DFT results

1. ferroelectric orthorhombic HfO<sub>2</sub>, Sr<sub>Hf</sub>-N<sub>O</sub> complex, charge 0, spin 1/2, on the O site with 3 Hf at a mean 2.10 Å, about C1 symmetry, nucleus: Hf with 7 O at 2.02 to 2.34 Å, 2.97 Å from the atom with the most spin: r²SCAN on HSE06 geometries (remark: the electron may be partly the host's own; the isotropic part lacks core polarization) isotropic ¹⁷⁷Hf hyperfine coupling a 11.6 MHz, axial ¹⁷⁷Hf hyperfine coupling b (A∥ = a + 2b) 1.68 MHz